Computed values

crystal	symmetry	method	result
BaTeS3	Pnma	r²SCAN+rVV10	11 component of the elastic stiffness tensor in Voigt notation 43.9 GPa; 12 component of the elastic stiffness tensor in Voigt notation 13.4 GPa; 13 component of the elastic stiffness tensor in Voigt notation 25.0 GPa; 22 component of the elastic stiffness tensor in Voigt notation 72.2 GPa; 23 component of the elastic stiffness tensor in Voigt notation 20.2 GPa; 33 component of the elastic stiffness tensor in Voigt notation 52.9 GPa
GeH3SBr3	Pc	r²SCAN+rVV10	mean Bader effective charge QB of Ge 0.98 e; mean Bader effective charge QB of H 0.16 e; mean Bader effective charge QB of S 0.23 e; mean Bader effective charge QB of Br -0.56 e
GaSnSe2	I4/mcm	r²SCAN+rVV10	Ga 4s electron count per atom (filled states) 1.1; occupied Ga 4s band center relative to the Fermi level -8.63 eV; Ga 4p electron count per atom (filled states) 1.7; Sn 5s electron count per atom (filled states) 1.8; occupied Sn 5s band center relative to the Fermi level -7.11 eV; Sn 5p electron count per atom (filled states) 2.0
LaHoPdTe3	P21/m	r²SCAN+rVV10	reflectance at 450 nm 40 %; reflectance at 550 nm 42 %; reflectance at 633 nm 40 %; reflectance at 650 nm 39 %
C2H3ON5	P21/m	r²SCAN+rVV10	electron m* at 4° relative to the a axis 2.3 m_0; effective electron mass at 4° to the ab-plane normal 5.7 m_0; effective electron mass in the b direction 9.1 m_0
BaGaAs	P3m1	r²SCAN+rVV10	mean Bader effective charge QB of Ba 1.23 e; mean Bader effective charge QB of Ga -0.05 e; mean Bader effective charge QB of As -1.19 e
Cu2Ag2Au3	Cmmm	r²SCAN	(ρλ)_max (worst transport axis) 12.3 ×10⁻¹⁶ Ω m²
BaCu(SeO3)2	C2/c	r²SCAN	effective electron mass in the b direction 10 m_0
Sc6PS5	C2/m	r²SCAN	ε2^inter(3 eV) 1.1; ε2^inter(5 eV) 6.2
CoFeGe2O6	C2/c	r²SCAN+U	magnetic moment per atom 0.00 Bohr magnetons per atom
K2AgPSe4	Fddd	r²SCAN+rVV10	mean atomic volume 28.7 A^3/atom
ScAsSe	Pnma	r²SCAN	me* 0.50 m_0
Rb4CuGe2O7	P-1	r²SCAN+U	shortest Ge–O bond length 1.71 angstrom; shortest Cu–O bond length 1.97 angstrom; shortest Rb–O bond length 2.79 angstrom
SnGeS2	Pmc21	r²SCAN+rVV10	me* 0.40 m_0
Ca3AuIn3Sn2	P-62m	r²SCAN	11 component of the elastic stiffness tensor in Voigt notation 91.6 GPa; 12 component of the elastic stiffness tensor in Voigt notation 35.9 GPa; 13 component of the elastic stiffness tensor in Voigt notation 27.8 GPa; 33 component of the elastic stiffness tensor in Voigt notation 98.6 GPa; 44 component of the elastic stiffness tensor in Voigt notation 37.4 GPa
V6O7F5	P1	r²SCAN+U	convex hull distance ΔE_hull 28 meV/atom; crystallographic density Dx 4.39 g/cc
NaLiReBr6	P-31c	r²SCAN+rVV10	calculated E_gap 1.75 eV
K4CePr3S8	R-3m	r²SCAN+rVV10 shifted to the HSE06 gap	static index of refraction (electronic only) 2.01; high-frequency relative permittivity 4.04; n(589 nm) 2.06; long-wavelength birefringence 0.096; birefringence Δn at 589 nm 0.111; Abbe's number 25
Nd7Pt3	P63mc	r²SCAN	elastic shear modulus 16.6 GPa; Young modulus 45.3 GPa; Poisson's ratio (μ) 0.36; crystallographic density Dx 9.14 g/cc; hydrostatic bulk modulus 54.9 GPa; universal elastic anisotropy index 0.08
D019 MoCo3	P63/mmc	r²SCAN	real permittivity ε′ at 633 nm 3.4; imaginary part of the dielectric constant at a wavelength of 633 nm 49
Mg30ZnNiO32	P4/mmm	r²SCAN+U	bulk modulus B0 169 GPa
Cs2Hg2MnCl4	I4/mmm	r²SCAN+rVV10	abs(m_spin) on Mn (SOC) 4.30 Bohr magnetons
Na3TiV2O6	C2/m	r²SCAN+U	convex hull distance ΔE_hull 0.0 meV/atom; crystallographic density Dx 4.13 g/cc
Yb2TeO6	P321	HSE06	calculated direct gap Eg^dir 4.66 eV